We ran DFT-r2SCAN on HfFe<sub>2</sub> [Fd-3m] (parallel magnetic moments) and found that its V/N is 14 Å³ per atom.
We ran DFT-PBEsol on Nb<sub>3</sub>SnTe<sub>6</sub> [P6<sub>3</sub>22] and found that its ΔE<sub>f</sub> is -0.4 eV/atom.
When Hf<sub>2</sub>ZrVMn<sub>2</sub>Si<sub>4</sub> [Cm] is calculated with DFT-HSE06, the calculated bandgap is 0.0 eV.
When Nb2MoWSe10 [P-4m2] is calculated with DFT-PBEsol, the ΔE<sub>f</sub> is -0.1 eV/atom.
We ran r²SCAN+rVV10 on AgHgPS<sub>4</sub> [I-4] and found that its V/N is 24 Å³ per atom.
We ran PBE0 on SnPt3S8 [C2/m] (+2.4% biaxial strain in the (100) plane) and found that its calculated bandgap is 1.8 eV.
When VNi<sub>2</sub>Te<sub>6</sub> [C2/m] (at 6 GPa) is calculated with r²SCAN+D3(BJ), the V/N is 22 Å³ per atom.
We ran MACE-MPA-0 (machine-learned potential) on Na<sub>3</sub>Mn<sub>2</sub>BiO<sub>6</sub> [C2] (biaxial ε<sub>∥</sub> = +1.5%, (001) plane) and found that its V/N is 13 Å³ per atom.
When Sn<sub>3</sub>AsO<sub>4</sub>F<sub>3</sub> [R3] is calculated with DFT-HSE06, the V/N is 19 Å³ per atom.
When MoSe<sub>2</sub> [P-6m2] (at 1.5 GPa) is calculated with rev-vdW-DF2, the V/N is 22 Å³ per atom.
When PdCu<sub>2</sub>Te<sub>6</sub> [P-31m] is calculated with DFT-PBEsol, the ΔE<sub>f</sub> is -0.1 eV/atom.
When NaScBi<sub>2</sub>O<sub>6</sub> [R3] is calculated with SevenNet-0 (machine-learned potential), the lowest optical phonon frequency at Γ (imaginary shown as negative) is 97.34 1/cm.
We ran optPBE-vdW on La12NiAuIn4 [P-62m] and found that its V/N is 32 Å³ per atom.
We ran r²SCAN+rVV10 on Bi3GaS3Te3 [Pm] (+2.4% biaxial strain in the (001) plane, other dimensions held) and found that its median of the energy distribution of optical transitions is 3.109 eV, its strain energy E<sub>s</sub> is 8.406 meV per atom and its average in-plane normal stress (+ tensile, − compressive) is 1.838 GPa.
When CdAl<sub>2</sub>Te<sub>4</sub> [P-42m] is calculated with DFT-HSE06, the mass density is 4.888 g/cm³, the mean NN distance is 2.672 Å, the a-axis length is 5.990 Å, the unit cell dimension c is 6.408 Å and the mean distance d<sub>avg</sub> of the 4 nearest atoms from the Cd site is 2.823 Å. When CdAl2Te4 (defect chalcopyrite (uncertain), I-4) is measured, the density is 5.1 g/cm³.
When PdAl<sub>2</sub> [Fm-3m] is calculated with HSE12s, the V/N is 17 Å³ per atom.
When Ti<sub>8</sub>Fe<sub>6</sub>IrRh [I4/mmm] is calculated with WC, the net magnetization is 0.1 μB/atom.
When Co<sub>2</sub>Pt<sub>7</sub> [P-31m] is calculated with r²SCAN+rVV10, the ΔE<sub>f</sub> is -0.1 eV/atom.
We ran DFT-HSE06 on Cs2NbO3F [I4mm] and found that its V/N is 19 Å³ per atom.
We ran DFT-HSE06 on V<sub>2</sub>B [I4/mcm] and found that its calculated bandgap is 0.0 eV.
When GeSeTe [Immm] (at 3 GPa) is calculated with r²SCAN+D3(BJ), the V/N is 28 Å³ per atom.
We ran GW (G0W0 from r²SCAN) on 10H-ZnS [P63mc] (+2.25% shear strain between [11-20] and [1-100]) (remark: doubtful: the k-mesh, or the interpolation on it, may be too coarse) and found that its calculated lowest direct band-gap energy E<sub>dir</sub> is 3.537 eV. When unstrained ZnS (cubic, F-43m) is measured, the band gap is 3.67 eV (298 K).
When Ti<sub>2</sub>V<sub>3</sub>Fe [R-3m] is calculated with DFT-PBEsol, the average DOS within approximately ±0.2 eV of the Fermi level is 0.886 states/eV per atom, the G<sub>VRH</sub> is 64.06 GPa, the VRH-averaged elastic modulus E is 172.3 GPa, the second-order elastic constant C<sub>11</sub> is 259.4 GPa, the second-order elastic constant C<sub>12</sub> is 130.9 GPa and the second-order elastic constant C<sub>13</sub> is 155.1 GPa.
We ran DFT-HSE06 on RbBaP [F-43m] (on the lattice of KBaP) and found that its calculated bandgap is 1.7 eV.
When In<sub>5</sub>SnAsP<sub>2</sub>Te [P1] is calculated with DFT-r2SCAN, the V/N is 30 Å³ per atom.
We ran DFT-HSE06 on K<sub>4</sub>NaLiB<sub>2</sub>P<sub>4</sub> [Cm] (at 3 GPa) and found that its calculated bandgap is 2.5 eV.
We ran r²SCAN+D3(BJ) on CBrN [P4/nmm] and found that its hole effective mass (harmonic mean over directions) is 2.110 m₀.
When K<sub>2</sub>SnHfSe<sub>4</sub> [Imma] is calculated with rSCAN, the hole effective mass (harmonic mean over directions) is 0.284 m₀.
When CaRuFeGe<sub>2</sub> [I-4m2] is calculated with DFT (LDA), the calculated bandgap is 0.0 eV.
When WMoAs2Br2 [P3m1] is calculated with rev-vdW-DF2, the hole effective mass (harmonic mean over directions) is 1.543 m₀.
When Mn<sub>2</sub>Pd<sub>3</sub>Al [P4mm] (ferromagnetic) is calculated with MS-PBEl (remark: doubtful: it includes the strain energy of another functional's geometry), the ΔE<sub>f</sub> is -0.5 eV/atom.
When Cu<sub>2</sub>ZnPbTe<sub>4</sub> [Aem2] is calculated with vdW-DF2, the average DOS within approximately ±0.4 eV of the Fermi level is 0.480 states/eV per atom.